Computed values

r²SCAN+rVV10 run on ordered Ba₀.₆₂₅Ca₀.₃₇₅Te [R3̄m, No. 166] finished: formation energy = -2.01 eV per atom
r²SCAN+U run on Sr₇GdMn₈Se₈O₄₈ [P1, No. 1] finished: formation energy = -1.85 eV per atom
DFT-r2SCAN run on Cu₄Be [P4/mmm, No. 123] finished: formation energy = -0.04 eV per atom
DFT-r2SCAN run on CaLaGaHfO₆ [Pc, No. 7] finished: formation energy = -3.28 eV per atom
DFT-r2SCAN run on NaSr₄AuS₄ [Cmcm, No. 63] finished: formation energy = -2.02 eV per atom
DFT-r2SCAN run on MgZrInB₃ [R3̄m, No. 166] finished: formation energy = -0.56 eV per atom
DFT-r2SCAN run on Sc₅Zr₃ [Amm2, No. 38] finished: formation energy = 0.02 eV per atom
DFT-r2SCAN run on Y₂ThGeON₄ [I4/mcm, No. 140] finished: formation energy = -1.84 eV per atom
DFT-r2SCAN run on Ag5CuV2O8 [P1] finished: formation energy = -1.29 eV per atom
DFT-r2SCAN run on Zr₃N₄ [P6₃/m, No. 176] finished: formation energy = -1.68 eV per atom
DFT-r2SCAN run on CoNi₉ [Cmcm, No. 63] finished: formation energy = 0.03 eV per atom
DFT-r2SCAN run on CeTbSe₃ [Fddd, No. 70] finished: formation energy = -2.20 eV per atom